Simulation summary

Within r2SCAN, ordered Hf0.25Zr0.5Ti0.25O2 in C222, No. 21 is found to have a calculated widest band gap in the vicinity of the Fermi level of 3.450 eV and a calculated gap between the highest occupied and lowest unoccupied levels of 3.450 eV. The (110) face of CsCl-type MgAu (t_film = 11.5 Å) was studied in PBE (remark: doubtful: it includes the strain energy of another functional's geometry), where its surface energy σ equals 0.76 J/m2. Neutral V(Ni) in hexagonal perovskite RbNiCl3 (30 atoms per supercell) was studied in r2SCAN (remark: not the ground state), where its net μ_spin per cell equals 7.999 μB and its largest on-site spin moment equals 1.544 μB. The (010) surface of PdNiSi2 in P21/m (6.8 Å film) was studied in PBE (remark: doubtful: it includes the strain energy of another functional's geometry), where its surface energy σ equals 1.63 J/m2.